Computed values

compound  space group  case  method  unit cell dimension a [Å]  unit-cell parameter c [Å]  mean dopant–neighbour distance over the 5 closest atoms [Å]  change in cell volume per atom [%]
LaRhSi3  I4mm  Ga substituting for Si (5-fold site), 16.7% Ga  r2SCAN  4.284  9.966  2.665  1.685